r2SCAN+rVV10 predicts that a surface N atom (bonded to Si, and to Mo of the adsorbate; accepting an H bond from N; 0.1 Å below the adsorbate-free surface's top heavy atom) beside the adsorbed product of the step N-H* + MoF6 → N-MoF5* + HF on β-Si3N4(0001) with 6.0 NH2 and 6.0 NH per nm² (coverage 0.67 per nm²) (remark: the product may have lower forms) has a bond length N-Si of 1.71 Å, a bond length N-Mo (to the adsorbate) of 1.77 Å and a hydrogen-bond length from H to its acceptor (accepted from N) of 1.80 Å.